{"compound": "amorphous GaZnO_x (Ga/Zn = 1/5)", "system": "O atom (bonded to 4 Zn; 3.82 Å from the defect) at interstitial H (charge +1; as a hydroxyl; nearest metals Zn at 2.3 Å, Zn at 2.5 Å, Zn at 2.5 Å, Zn at 2.6 Å and Zn at 2.7 Å)", "method": "r²SCAN", "remark": "such values missed their lab check; a learned potential made the glass; the sign means little, as η is near 1", "quadrupole coupling C_Q of ¹⁷O [MHz]": -1.96, "field-gradient asymmetry η": 0.97}
{"compound": "α-Ga2O3 (R-3c) with 1.56 at.% of the Ga sublattice occupied by W (6.5×10^20 cm^-3)", "system": "periodic neutral impurities, r2SCAN lattice of the undoped host, spin-orbit coupling neglected", "method": "r²SCAN", "remark": "not checked against measurements; a negative gap means that bands overlap", "calculated gap between the doped cell's filled and empty bands (at the sampled k-points) [eV]": -0.009}
{"compound": "gas-phase conversion of MoOCl3 to MoO(OOH)Cl2 via protonolysis by H2O2 with release of HCl", "method": "ωB97X-D3(BJ)", "reaction entropy at 298 K and 1 bar [J/(mol K)]": -33.7, "zero-point contribution to the reaction enthalpy [kJ/mol]": -7.0}
{"compound": "monoclinic HfO2(001) slab supported on non-crystalline SiO2", "system": "O atom (bonded to 2 Si at 1.63 to 1.66 Å with an angle of 118°; 5.2 Å from the defect's centre; 1.2 Å into the amorphous SiO2 from the interface) at an O vacancy (charge 0; 2.5 Å into the monoclinic HfO2 from the interface) in a stack", "method": "HSE06 ΔSCF", "remark": "atoms' shifts narrowly missed their lab check; one small model of the interface", "core-level O 1s binding-energy shift (relative to the same atom without the defect) [eV]": -0.05}
{"compound": "monoclinic ZrO2", "space_group": "#14", "system": "Nb-Sc pair (Nb_Zr–Sc_Zr), charge 0, atom: Nb with 7 O at 1.88 to 2.31 Å, part of the defect", "method": "PBEsol ΔSCF on r2SCAN geometries", "remark": "such values missed their lab check, which had only other elements", "core-level Nb 3d binding-energy shift (relative to Nb on Zr's site at charge +1) [eV]": -0.23}
{"compound": "clean Mo(211) surface after uptake of 12.4 Br atoms/nm²", "system": "surface unit cell of 0.97 nm²", "method": "r2SCAN+rVV10", "remark": "a rebuilt layer, which a real surface needn't reach; from a provisional projection; r2SCAN+rVV10's magnetism here may be an artefact", "mean Br-Mo ICOHP (added Br bonded to 2 Mo) [eV]": -2.52, "mean Br-Mo bond order ICOBI (added Br bonded to 2 Mo)": 0.42}
{"compound": "rock-salt MgO", "system": "Al-N pair (Al_Mg–N_O), charge 0, atom: Mg with 1 N at 2.07 Å and 5 O at 2.11 to 2.14 Å, 2.1 Å from the defect", "method": "r²SCAN", "Bader charge of Mg (ground state) [e]": 1.66, "change in the Bader charge of Mg (from the perfect crystal) [e]": -0.01}
{"compound": "bare Ir(111)", "system": "band of the rock of CH3 bonded to Si (the highest in wavenumber of 3 such; one mode per cell) at the reacting site after the step SiMe3* → SiMe2* + Me* (earlier: SiMe3(NMe2) dissociates at its bond to NMe2), 1.0 nm² cell", "method": "GGA-PBEsol", "remark": "such values missed their lab check in r2SCAN+rVV10; the product may have lower forms", "harmonic wavenumber [cm-1]": 813}
{"compound": "polar Pca2₁ phase of Hf0.5Zr0.5O2 with 6.25 cat.% Sr and 6.25 cat.% W", "system": "fully relaxed, one Hf14Zr14Sr2W2O64 special quasirandom structure (SQS), single-domain, x_1 along the long axis and x_3 along P, with P referenced to fluorite", "method": "HSE", "remark": "not checked against measurements", "piezoelectric constant e33 [C/m²]": -1.83, "piezoelectric constant e31 [C/m²]": -3.27, "piezoelectric constant e32 [C/m²]": -2.00, "piezoelectric constant e15 [C/m²]": -0.45, "piezoelectric constant e24 [C/m²]": 0.50}
{"compound": "pristine Pd(111)", "system": "Cl atom (bonded to Mo, and to Pd of the surface; one of 2 alike) of intact adsorbed MoO2Cl2, adsorption density 0.95 nm⁻²", "method": "PBEsol ΔSCF on r2SCAN+rVV10 geometries", "remark": "not checked against measurements; at best metastable, as a reacted form is lower", "core-level Cl 2p3/2 binding-energy shift (relative to Cl bonded to Mo in gaseous MoO2Cl2, after adding the adsorbate-free surface's work function) [eV]": -2.91}
{"compound": "Cl/Si0.5Ge0.5(100)-(2×1) with two Cl per dimer, one on each atom", "system": "O atom (bonded to 2 Si of the surface; O-surface Si 1.62 to 1.64 Å) of reacted O3 (split into 2 × O (on Si) and O (on Ge and Si)), adsorption density 0.82 nm⁻²", "method": "r2SCAN+rVV10", "remark": "one random arrangement of the alloy; other products may be lower", "height above the adsorbate-free surface's top heavy atom [Å]": -3.4}
{"compound": "H_i defect in amorphous In-Ga-Zn oxide, cation ratio In:Ga:Zn = 1:2:1", "system": "realization no. 2 of the 171-atom cell", "method": "HSE06 + transition-state theory with r2SCAN prefactors", "remark": "a learned potential made the glass; the activation energy is too high, to judge by measurements", "activation energy of the defect's diffusivity (charge +1, 100 to 400 °C) [eV]": 1.23, "log10 of the diffusivity's Arrhenius prefactor in cm²/s (charge +1, 100 to 400 °C)": -2.3}
{"compound": "Bi-doped Σ19(331)[1-10] symmetric tilt GB of fcc Cu", "system": "one segregated atom for every 1.11 nm² of boundary", "method": "GGA-PBEsol", "remark": "the same calculation in r2SCAN missed its lab check", "segregation energy from a substitutional site in bulk Cu (negative if bound) (most stable site) [eV]": -0.95}
{"compound": "the transition state of the gas-phase ligand exchange ReF6 + AlH3 → ReHF5 + AlH2F", "system": "doublet path, step 1 of 2", "method": "ωB97X-D3(BJ)", "Re-F distance (bond that the reaction breaks) [Å]": 1.94, "Re-F Mayer bond order (bond that the reaction breaks)": 0.67, "Al-H distance (bond that the reaction breaks) [Å]": 1.62, "Al-H Mayer bond order (bond that the reaction breaks)": 0.78, "Re-H distance (bond that the reaction forms) [Å]": 2.63, "Re-H Mayer bond order (bond that the reaction forms)": 0.17}
{"compound": "amorphous Al2O3 on β-Ga2O3(-201)", "system": "Al atom (bonded to 4 O at 1.78 to 1.91 Å and 1 Al at 2.75 Å; 1.8 Å from the defect's centre; 4.0 Å into the amorphous Al2O3 from the interface) at an O vacancy (charge 0; 2.6 Å into the amorphous Al2O3 from the interface) in a stack", "method": "r2SCAN ΔSCF on HSE06 geometries", "remark": "atoms' shifts narrowly missed their lab check; one small model of the interface; the glass has partly ordered; the frozen core made Al's shifts 12% off in test molecules", "core-level Al 2p binding-energy shift (relative to the mean line inside the amorphous Al2O3 without the defect) [eV]": -0.58}
{"compound": "bilayer InTe (GaSe type), antiparallel, AbbA CbbC", "system": "stacking written from the bottom layer up, anion sites capitalized", "method": "HSE06 on r2SCAN+rVV10 geometries", "remark": "not checked against measurements", "calculated band gap [eV]": 1.71}
{"compound": "monoclinic HfO2", "space_group": "P21/c", "system": "W on Hf's site next to a vacancy of Hf, net spin 1 μB at charge +1 and 0 μB at charge 0, in a metastable form at charge 0", "method": "HISS", "remark": "one charge is never the lowest (negative U)", "mass-weighted displacement ΔQ between the charge states (+1/0) [amu^½ Å]": 3.59, "largest displacement of an atom between the charge states (+1/0) [Å]": 0.16}
{"compound": "cadmium-doped GaSb (F-43m) with a dopant concentration of 5.5×10²⁰ atoms/cm³ (3.12% of the gallium replaced)", "system": "neutral dopants in a periodic supercell, lattice constants fixed at the undoped r2SCAN+rVV10 values, without SOC", "method": "r²SCAN", "remark": "the same calculation in HSE06 missed its lab check", "rise of the absorption edge (undoped host with as many holes in rigid bands) [eV]": 0.487, "optical effective mass (undoped host with as many holes in rigid bands) [m_e]": 0.320, "unscreened plasma energy (undoped host with as many holes in rigid bands) [eV]": 1.54}
{"compound": "WCl5 on the unpassivated, Ti-terminated (111) surface of TiN", "system": "coverage 1.08 per nm², reacted: split into W (on Ti) and 5 × Cl (on Ti), 5 W-Cl bonds opened", "method": "r2SCAN+rVV10", "remark": "this method missed its lab check; the slab's magnetism is unchecked; the slab's magnetism is probably much exaggerated; other products may be lower", "reactive adsorption energy from the gas (negative if exothermic) [eV]": -11.22}
{"compound": "gaseous Si(OH)4", "system": "name: tetrahydroxysilane", "method": "G0W0@ωB97X-D3(BJ)//ωB97X-D3(BJ)", "remark": "not checked against measurements", "binding energy of occupied level 7 (counted from the highest, with levels of like energy grouped) [eV]": 31.5, "binding energy of occupied level 8 (counted from the highest, with levels of like energy grouped) [eV]": 32.6}
{"compound": "amorphous InGaO_x (In/Ga = 2/1)", "system": "In atom (bonded to 5 O and 1 H; to 6 O without the defect; 2.19 Å from the defect) at an O vacancy holding two H (charge +2; as one H on metal and a hydroxyl; the missing O was bonded to 2 In and 2 Ga; nearest metals Ga at 1.9 Å, In at 2.2 Å, In at 2.3 Å, Ga at 3.3 Å and Ga at 3.5 Å)", "method": "r²SCAN", "remark": "such values missed their lab check, which had only other elements; a learned potential made the glass", "quadrupole coupling C_Q of ¹¹⁵In [MHz]": 295, "field-gradient asymmetry η": 0.26}
{"compound": "4H-SiC", "system": "Sc-for-Si substitution, 4H polytype, charge 0, spin 1/2, on the quasi-cubic site of Si, about Cs symmetry, nucleus: C with 4 Si at 1.87 to 1.90 Å, 2.82 Å from the atom with the most spin, mean of 2 alike", "method": "r2SCAN on HSE06 geometries", "net spin on the atom (in its Voronoi cell) [electrons]": 0.068}
{"compound": "amorphous GaZnO_x (Ga/Zn = 2/1)", "system": "O atom (bonded to 2 Ga and 1 Zn at 1.83 to 1.96 Å), no defects, quench #6", "method": "HSE06 on r2SCAN geometries", "remark": "such values missed their lab check; a learned potential made the glass", "quadrupole coupling C_Q of ¹⁷O [MHz]": 5.49}
{"compound": "elementary step CHOH* → HCO* + H* at the Al/Ru-terminated (110) surface of RuAl", "method": "r2SCAN+rVV10//rev-vdW-DF2", "remark": "the same calculation in rev-vdW-DF2 missed its lab check; the slab's lower magnetic state isn't used; further bonds break past the saddle", "activation barrier from the adsorbed reactant [eV]": 0.83}
{"compound": "hydrogen interstitial (H_i) in amorphous In-Sn oxide with In:Sn = 5:1", "system": "averaged over sites, Fermi level at EC, chemical potential from ½H2", "method": "HSE", "remark": "a learned potential made the glass; not checked against measurements; some of its traps are shallow in r2SCAN, and may ionise in a larger cell", "formation energy (charge -1) [eV]": 1.05}
{"compound": "diffusion of C along the Cu(111)–α-Al2O3(0001) coincidence boundary, Al2O3 being Al-terminated", "system": "13:4 surface unit cells, twist angle 13.9°, in-plane strain in Al2O3 of -4.2% and -4.2%", "method": "GGA-PBEsol", "remark": "the same calculation in r2SCAN missed its lab check; an idealized interface; the cell's two interfaces act on each other across the thin layer", "energy of the substitutional C above the most stable state of C there [eV]": 0.18, "energy of the interstitial C above the most stable state of C there [eV]": 0.00}
{"compound": "gas-phase ligand exchange between TaH3I2 and AlH3 to form TaH4I and AlH2I", "method": "collision-limit rate theory on ωB97M-V//ωB97X-D3(BJ)", "remark": "not checked against measurements; no saddle was found, and the real rate may be far lower; one step's saddle wasn't found in DFT; the pair may be trapped as a complex", "log10 of an upper bound on the reaction probability per collision (100 °C, high-pressure limit)": -4.2, "log10 of an upper bound on the reaction probability per collision (200 °C, high-pressure limit)": -3.2, "log10 of an upper bound on the reaction probability per collision (300 °C, high-pressure limit)": -2.5, "log10 of an upper bound on the reaction probability per collision (400 °C, high-pressure limit)": -2.0}
{"compound": "short-circuited NiAl(001)/wz-Ga0.67Sc0.33N(0001)/NiAl(001) heterostructure with each electrode terminated by its Ni plane", "system": "thickness 8 cation layers, zigzag-chain ordering of the minority cation, NiAl in the CsCl structure strained to the film's in-plane lattice, single domain, abrupt interfaces", "method": "r2SCAN+rVV10", "remark": "not checked against measurements", "lower principal strain of the electrode to fit the film (positive if tensile) [%]": 0.2, "higher principal strain of the electrode to fit the film (positive if tensile) [%]": 4.1}
{"compound": "In2O3 in the amorphous state", "system": "In atom (bonded to 6 O at 2.13 to 2.25 Å), no defects, quench #6", "method": "HSE06 on r2SCAN geometries", "remark": "such values missed their lab check, which had only other elements; a learned potential made the glass", "quadrupole coupling C_Q of ¹¹⁵In [MHz]": -164}
{"compound": "gas-phase protolysis Co(tmeda)Cl2 + H2O2 → Co(tmeda)(OOH)Cl + HCl", "system": "tmeda: tetramethylethylenediamine", "method": "collision-limit rate theory on ωB97M-V//ωB97X-D3(BJ)", "remark": "this method missed its lab check on rates; no saddle was found, and the real rate may be far lower", "log10 of an upper bound on the rate constant in cm³ molecule⁻¹ s⁻¹ (100 °C, high-pressure limit)": -19.8, "log10 of an upper bound on the rate constant in cm³ molecule⁻¹ s⁻¹ (200 °C, high-pressure limit)": -17.7, "log10 of an upper bound on the rate constant in cm³ molecule⁻¹ s⁻¹ (300 °C, high-pressure limit)": -16.3, "log10 of an upper bound on the rate constant in cm³ molecule⁻¹ s⁻¹ (400 °C, high-pressure limit)": -15.3}
{"compound": "wurtzite GaN", "space_group": "#186", "system": "Sc-vacancy pair (Sc_Ga–Va_Ga), charge 0, spin 3/2, about Cs symmetry, nucleus: Ga with 4 N at 1.92 to 1.95 Å, 1.92 Å from the atom with the most spin, mean of 2 alike", "method": "HSE", "remark": "the isotropic part lacks core polarization", "principal ⁶⁹Ga hyperfine value (smallest in size) [MHz]": -33.3, "principal ⁶⁹Ga hyperfine value (middle in size) [MHz]": -33.7, "principal ⁶⁹Ga hyperfine value (largest in size) [MHz]": -34.4}
{"compound": "hydroxylated wurtzite ZnO(0001), with 5.6 bridging OH per nm²", "system": "reaction O-H* + SiH(NMe2)3 → O-SiH(NMe2)2* + HNMe2 (first ligand exchange), 1.08 nm² cell", "method": "HSE06-D3(BJ)//r2SCAN+rVV10", "remark": "r2SCAN+rVV10 missed its lab check on barriers; a higher saddle may lie on the way; a more strongly bound state lies off this path; the path ends above the lowest product, and the step's own rise may be far lower; the polar slab has an unscreened field", "overall barrier (largest rise from any state to a later one, desorption included) [eV]": 1.24}